Calculations on PbSn4Se5 in C2/m with r²SCAN yield an a of 14.19 Å, a lattice parameter b of 4.277 Å and a unit-cell parameter c of 10.48 Å.

With mBEEF, we obtain for La2Pd2Al3GaGe2 in C2 (remark: doubtful: it includes the strain energy of another functional's geometry) a formation energy of -0.81 eV/atom.